Computed values

O interstitial near the amorphous Al2O3/amorphous InGaZn4O7 interface, host a-InGaZn4O7, depth from interface 2: 2.5 Å, bonded neighbors: 3 In at q = 0, 3 In at q = -2
functional: HISS
remark: one site in one model; shallow levels aren't counted; includes a wider rearrangement of the stack; the defect moves or rebonds away from this site
stable charge state at the a-InGaZn4O7 VBM: 0.00 e
q at EF = E_CBM of amorphous InGaZn4O7: -2 e

Hf-site Ga near the a-HfO2/a-InGaZn4O7 interface, layer: amorphous HfO2, distance from interface 1: 3.8 Å, bonded atoms: 7 O
functional: HISS
remark: one site in one model; shallow levels aren't counted; includes a wider rearrangement of the stack; its depth differs with its charge
stable charge state at the a-InGaZn4O7 VBM: 1 e
q at EF = E_CBM of amorphous InGaZn4O7: -1 e